{"formula": "amorphous InGaZnO4 generated with a cooling rate of 3 K/ps", "case": "In atom (with a share of the trapped electrons; neighbours O at 2.12, 2.19, 2.20, 2.28 and 2.28 Å; nearest metal In at 2.96 Å; 2.07 Å from the defect) at an O vacancy holding one H (charge -1; as H on metal; the missing O was bonded to 3 In; nearest metals In at 1.6 Å, In at 2.1 Å, In at 2.2 Å, Ga at 2.9 Å and Ga at 3.5 Å)", "xc": "LAK ΔSCF on r2SCAN geometries", "remark": "not checked against measurements; a learned potential made the glass; metals trap two of the electrons, and in HSE06 such forms are almost never as stable as charge +1; without the cell's charged background, about 0.2 eV higher per unit of positive charge", "In 3d core-level binding energy shift relative to the In average in the defect-free film [eV]": -0.60}